Simulation summary

Q: What does HSE06 give for orthorhombic HfO4Ti in #18?
A: The computed direct gap E_g,dir is 4.373 eV.

Q: What does LDA give for CaSnF2I2 in P4mm?
A: The computed direct gap E_g,dir is 2.079 eV.